We ran rigid-ion Morse (force field) on SrFe2O4 (Imma, no. 74) (remark: doubtful: it relaxed to a cell whose proportions differ from the given one's by over 8%) and found that its Voigt–Reuss–Hill shear modulus is 36.06 GPa, its Young's modulus E in the Hill approximation is 99.88 GPa, its Poisson's ratio (Voigt–Reuss–Hill average) is 0.385, its longitudinal wave speed c_L in a polycrystal is 6.168 km/s, its isotropic aggregate V_S is 2.666 km/s and its elastic Debye temperature θ_D is 388.3 K.
When W16AgAu (C2/m, no. 12) is calculated with PET-MAD-S 1.6 (machine-learned potential), the Voigt–Reuss–Hill shear modulus is 97.92 GPa, the Young's modulus E in the Hill approximation is 258.3 GPa, the Poisson's ratio (Voigt–Reuss–Hill average) is 0.319, the longitudinal wave speed c_L in a polycrystal is 4.452 km/s, the isotropic aggregate V_S is 2.295 km/s and the elastic Debye temperature θ_D is 302.9 K.
We ran EAM (force field) on Pt4Co2PdNi (Amm2, no. 38) and found that its Voigt–Reuss–Hill shear modulus is 48.82 GPa, its Young's modulus E in the Hill approximation is 136.2 GPa, its Poisson's ratio (Voigt–Reuss–Hill average) is 0.395, its longitudinal wave speed c_L in a polycrystal is 4.123 km/s, its isotropic aggregate V_S is 1.719 km/s and its elastic Debye temperature θ_D is 244.0 K.
We ran PET-OMat-S (machine-learned potential) on CaCo2Si2 (I4/mmm, no. 139) and found that its Voigt–Reuss–Hill shear modulus is 77.17 GPa, its Young's modulus E in the Hill approximation is 187.6 GPa, its elastic stiffness c11 is 213.1 GPa, its elastic stiffness c12 is 71.74 GPa, its elastic stiffness c13 is 63.33 GPa and its elastic stiffness c33 is 172.8 GPa.
When LaFeSi3 (I4mm, no. 107) is calculated with MACE-MPA-0 (machine-learned potential), the Voigt–Reuss–Hill shear modulus is 66.40 GPa, the Young's modulus E in the Hill approximation is 171.2 GPa, the elastic stiffness c11 is 216.6 GPa, the elastic stiffness c12 is 73.48 GPa, the elastic stiffness c13 is 100.2 GPa and the elastic stiffness c33 is 244.7 GPa.
When PbLaFeSnO6 (Pc, no. 7) is calculated with hybrid DFT (HSE06) (remark: not the ground state), the Voigt–Reuss–Hill shear modulus is 73.83 GPa, the Young's modulus E in the Hill approximation is 193.5 GPa, the largest on-site spin moment is 4.173 Bohr magnetons, the Poisson's ratio (Voigt–Reuss–Hill average) is 0.310, the longitudinal wave speed c_L in a polycrystal is 5.804 km/s and the isotropic aggregate V_S is 3.044 km/s.
When Nb5Sb (Cmmm, no. 65) is calculated with PET-MAD-S 1.6 (machine-learned potential), the Voigt–Reuss–Hill shear modulus is 52.04 GPa, the Young's modulus E in the Hill approximation is 140.1 GPa, the Poisson's ratio (Voigt–Reuss–Hill average) is 0.346, the longitudinal wave speed c_L in a polycrystal is 5.021 km/s, the isotropic aggregate V_S is 2.438 km/s and the elastic Debye temperature θ_D is 308.2 K.
We ran GFN1-xTB (tight binding) on TaW7 (I4/mmm, no. 139) and found that its Voigt–Reuss–Hill shear modulus is 154.3 GPa, its Young's modulus E in the Hill approximation is 399.4 GPa, its elastic stiffness c11 is 568.4 GPa, its elastic stiffness c12 is 148.9 GPa, its elastic stiffness c13 is 251.8 GPa and its elastic stiffness c33 is 462.1 GPa.
We ran PET-OMat-S (machine-learned potential) on CoAg6Cu5 (Immm, no. 71) and found that its Voigt–Reuss–Hill shear modulus is 32.89 GPa, its Young's modulus E in the Hill approximation is 89.62 GPa, its Poisson's ratio (Voigt–Reuss–Hill average) is 0.362, its longitudinal wave speed c_L in a polycrystal is 3.988 km/s, its isotropic aggregate V_S is 1.852 km/s and its elastic Debye temperature θ_D is 253.1 K.
When NbCo4Ge6 (I-42m, no. 121) is calculated with PET-OMat-S (machine-learned potential), the Voigt–Reuss–Hill shear modulus is 45.66 GPa, the Young's modulus E in the Hill approximation is 123.5 GPa, the elastic stiffness c11 is 237.8 GPa, the elastic stiffness c12 is 80.45 GPa, the elastic stiffness c13 is 90.37 GPa and the elastic stiffness c33 is 265.8 GPa.
When Rb3KIn4Bi4H4 (R3m) is calculated with PET-OMAD-S (machine-learned potential), the Voigt–Reuss–Hill shear modulus is 10.32 GPa, the Young's modulus E in the Hill approximation is 26.28 GPa, the elastic stiffness c11 is 42.01 GPa, the elastic stiffness c12 is 18.53 GPa, the elastic stiffness c13 is 8.37 GPa and the elastic stiffness c33 is 27.01 GPa.
When TlSe-type thallium indium disulfide is calculated with DFT-PBEsol, the Voigt–Reuss–Hill shear modulus is 15.23 GPa, the Young's modulus E in the Hill approximation is 39.58 GPa, the elastic stiffness c11 is 52.48 GPa, the elastic stiffness c12 is 16.98 GPa and the elastic stiffness c13 is 17.55 GPa.
When Ir3Ni3Cu (Cm) is calculated with SevenNet-l3i5 (machine-learned potential), the Voigt–Reuss–Hill shear modulus is 91.30 GPa, the Young's modulus E in the Hill approximation is 244.9 GPa, the Poisson's ratio (Voigt–Reuss–Hill average) is 0.341, the longitudinal wave speed c_L in a polycrystal is 4.986 km/s, the isotropic aggregate V_S is 2.448 km/s and the elastic Debye temperature θ_D is 350.7 K.
When MgSc2Pb2 (P4/mbm) is calculated with SevenNet-l3i5 (machine-learned potential), the Voigt–Reuss–Hill shear modulus is 20.28 GPa, the Young's modulus E in the Hill approximation is 54.17 GPa, the elastic stiffness c11 is 74.14 GPa, the elastic stiffness c12 is 43.04 GPa, the elastic stiffness c13 is 47.01 GPa and the elastic stiffness c33 is 70.75 GPa.
We ran PET-OMat-S (machine-learned potential) on Ca5Cd (C2/m, no. 12) and found that its Voigt–Reuss–Hill shear modulus is 9.03 GPa, its Young's modulus E in the Hill approximation is 23.24 GPa, its Poisson's ratio (Voigt–Reuss–Hill average) is 0.287, its longitudinal wave speed c_L in a polycrystal is 3.632 km/s, its isotropic aggregate V_S is 1.984 km/s and its elastic Debye temperature θ_D is 196.4 K.
When Hf3GeO8 (I-42m, no. 121) is calculated with DFT (r2SCAN), the Voigt–Reuss–Hill shear modulus is 52.81 GPa, the Young's modulus E in the Hill approximation is 147.2 GPa, the elastic stiffness c11 is 402.0 GPa, the elastic stiffness c12 is 218.7 GPa and the elastic stiffness c13 is 123.5 GPa.
We ran DFT (r2SCAN) on BaTeWO6 (P3, no. 143) and found that its Voigt–Reuss–Hill shear modulus is 17.78 GPa, its Young's modulus E in the Hill approximation is 47.48 GPa, its elastic stiffness c11 is 101.7 GPa, its elastic stiffness c12 is 78.43 GPa and its elastic stiffness c13 is 29.29 GPa.
When In2BiAs (P-4m2, no. 115) (on the lattice of In2BiSb) is calculated with DFT (r2SCAN), the Voigt–Reuss–Hill shear modulus is 18.90 GPa, the Young's modulus E in the Hill approximation is 45.75 GPa, the elastic stiffness c11 is 53.96 GPa, the elastic stiffness c12 is 8.14 GPa, the elastic stiffness c13 is 17.01 GPa and the elastic stiffness c33 is 44.85 GPa.
When Cs2AgAuTe2 (P-6m2, no. 187) is calculated with WC, the Voigt–Reuss–Hill shear modulus is 15.41 GPa, the Young's modulus E in the Hill approximation is 39.38 GPa, the elastic stiffness c11 is 67.90 GPa, the elastic stiffness c12 is 36.62 GPa, the elastic stiffness c13 is 12.58 GPa and the elastic stiffness c33 is 34.10 GPa.
When Pb4SSe3 (Cmmm) is calculated with DFT-PBEsol, the Voigt–Reuss–Hill shear modulus is 30.90 GPa, the Young's modulus E in the Hill approximation is 78.23 GPa, the Poisson's ratio (Voigt–Reuss–Hill average) is 0.266, the longitudinal wave speed c_L in a polycrystal is 3.431 km/s, the isotropic aggregate V_S is 1.938 km/s and the elastic Debye temperature θ_D is 212.1 K.
We ran PET-OMat-S (machine-learned potential) on Ta5W4 (I4/mmm) and found that its Voigt–Reuss–Hill shear modulus is 68.32 GPa, its Young's modulus E in the Hill approximation is 186.2 GPa, its elastic stiffness c11 is 319.0 GPa, its elastic stiffness c12 is 178.3 GPa, its elastic stiffness c13 is 177.0 GPa and its elastic stiffness c33 is 334.2 GPa.
We ran r2SCAN+D3(BJ) on GeTeS4 (P2/m, no. 10) (on the lattice of SnTeS4) and found that its Voigt–Reuss–Hill shear modulus is 16.50 GPa, its Young's modulus E in the Hill approximation is 39.73 GPa and its Poisson's ratio (Voigt–Reuss–Hill average) is 0.204.
We ran DFT-PBEsol on ScAu3O6 (P-1) and found that its Voigt–Reuss–Hill shear modulus is 39.05 GPa, its Young's modulus E in the Hill approximation is 105.1 GPa, its Poisson's ratio (Voigt–Reuss–Hill average) is 0.346, its longitudinal wave speed c_L in a polycrystal is 4.271 km/s and its isotropic aggregate V_S is 2.072 km/s.
When CrPt2Ag (P4/mmm, no. 123) is calculated with SevenNet-l3i5 (machine-learned potential), the Voigt–Reuss–Hill shear modulus is 49.38 GPa, the Young's modulus E in the Hill approximation is 135.2 GPa, the Poisson's ratio (Voigt–Reuss–Hill average) is 0.369, the longitudinal wave speed c_L in a polycrystal is 4.032 km/s, the isotropic aggregate V_S is 1.837 km/s and the elastic Debye temperature θ_D is 246.7 K.
We ran MACE-MPA-0 (machine-learned potential) on titanium orthosilicate (I-4m2, no. 119) and found that its Voigt–Reuss–Hill shear modulus is 87.88 GPa, its Young's modulus E in the Hill approximation is 231.0 GPa, its elastic stiffness c11 is 315.6 GPa, its elastic stiffness c12 is 147.2 GPa, its elastic stiffness c13 is 160.2 GPa and its elastic stiffness c33 is 297.7 GPa.
We ran MACE-MPA-0 (machine-learned potential) on KMgBiI6 (P312, no. 149) and found that its Voigt–Reuss–Hill shear modulus is 3.80 GPa, its Young's modulus E in the Hill approximation is 9.97 GPa, its elastic stiffness c11 is 20.28 GPa, its elastic stiffness c12 is 9.58 GPa, its elastic stiffness c13 is 5.09 GPa and its elastic stiffness c33 is 8.50 GPa.
We ran MACE-MPA-0 (machine-learned potential) on Cr3As2O8 (P-1, no. 2) (remark: not the ground state) and found that its Voigt–Reuss–Hill shear modulus is 32.31 GPa, its Young's modulus E in the Hill approximation is 81.97 GPa, its Poisson's ratio (Voigt–Reuss–Hill average) is 0.268, its longitudinal wave speed c_L in a polycrystal is 5.035 km/s, its isotropic aggregate V_S is 2.833 km/s and its elastic Debye temperature θ_D is 391.6 K.
We ran MACE-MPA-0 (machine-learned potential) on V2MoO6 (P-31m) and found that its Voigt–Reuss–Hill shear modulus is 52.83 GPa, its Young's modulus E in the Hill approximation is 143.8 GPa, its elastic stiffness c11 is 246.2 GPa, its elastic stiffness c12 is 171.0 GPa, its elastic stiffness c13 is 126.5 GPa and its elastic stiffness c33 is 220.2 GPa.
We ran PET-OMAD-S (machine-learned potential) on Be2Sn2P3As (C2, no. 5) and found that its Voigt–Reuss–Hill shear modulus is 43.28 GPa, its Young's modulus E in the Hill approximation is 108.1 GPa, its Poisson's ratio (Voigt–Reuss–Hill average) is 0.248, its longitudinal wave speed c_L in a polycrystal is 5.435 km/s, its isotropic aggregate V_S is 3.144 km/s and its elastic Debye temperature θ_D is 382.4 K.
When CoPdTi2 (Pm, no. 6) is calculated with EAM (force field) (remark: doubtful: it relaxed to a cell whose proportions differ from the given one's by over 8%), the Voigt–Reuss–Hill shear modulus is 35.77 GPa, the Young's modulus E in the Hill approximation is 98.95 GPa, the Poisson's ratio (Voigt–Reuss–Hill average) is 0.383, the longitudinal wave speed c_L in a polycrystal is 5.197 km/s, the isotropic aggregate V_S is 2.263 km/s and the elastic Debye temperature θ_D is 305.1 K.
As measured, CdTe (F-43m) has a shear modulus of 13.9 GPa (polycrystal). As measured, CdTe (zincblende, F-43m) has a Young's modulus of 37 GPa. We ran WC on wurtzite cadmium telluride (P6_3mc, no. 186) and found that its Voigt–Reuss–Hill shear modulus is 13.93 GPa, its Young's modulus E in the Hill approximation is 37.62 GPa, its elastic stiffness c11 is 61.46 GPa, its elastic stiffness c12 is 34.64 GPa and its elastic stiffness c13 is 28.26 GPa.
We ran SevenNet-l3i5 (machine-learned potential) on FeAlSe3 (Cmc2_1, no. 36) (remark: doubtful: it relaxed to a cell whose proportions differ from the given one's by over 8%) and found that its Voigt–Reuss–Hill shear modulus is 29.33 GPa, its Young's modulus E in the Hill approximation is 69.56 GPa, its Poisson's ratio (Voigt–Reuss–Hill average) is 0.186, its longitudinal wave speed c_L in a polycrystal is 3.754 km/s, its isotropic aggregate V_S is 2.332 km/s and its elastic Debye temperature θ_D is 283.4 K.